First-principles data

With SevenNet-0 (machine-learned potential), we obtain for tetragonal MnFe2Ni3 (space group P4/nmm, No. 129) a compression modulus of 118 GPa. With PET-OMat-S (machine-learned potential), we obtain for tetragonal Ti5Pt4Pd (space group P4/mmm, No. 123) a compression modulus of 176 GPa. Calculations on tetragonal Mg2ScCu (space group P4mm, No. 99) with DFT-PBEsol yield a compression modulus of 54 GPa. With DFT-PBEsol, we obtain for orthorhombic Mg2Co4AsP3 (space group Amm2, No. 38) a compression modulus of 153 GPa. With MEAM (force field), we obtain for monoclinic Pt3Cu7 (space group C2/m, No. 12) a compression modulus of 165 GPa. With PET-OMat-S (machine-learned potential), we obtain for tetragonal Ag4Zn5 (space group I4/mmm, No. 139) a compression modulus of 85 GPa. With DFT-PBEsol, we obtain for hexagonal Hf2Ta2AlC3 (space group P6_3/mmc, No. 194) a compression modulus of 218 GPa. Calculations on orthorhombic MgPd6Ag5 (space group Cmmm, No. 65) with EAM (force field) (remark: doubtful: it relaxed to a cell whose proportions differ from the given one's by over 8%) yield a compression modulus of 129 GPa. With DFT-r2SCAN, we obtain for Mg5Ta4 (space group I4/mmm) a compression modulus of 83 GPa. Calculations on Cu4Ge2Te3Se3 (space group P1) with MACE-MPA-0 (machine-learned potential) yield a compression modulus of 46 GPa. With DFT-PBEsol, we obtain for tetragonal Sc2Pt10SiGe (space group I4/mmm, No. 139) a compression modulus of 224 GPa. With DFT-PBEsol, we obtain for cubic LaSm3N4 (space group Pm-3m, No. 221) a compression modulus of 132 GPa.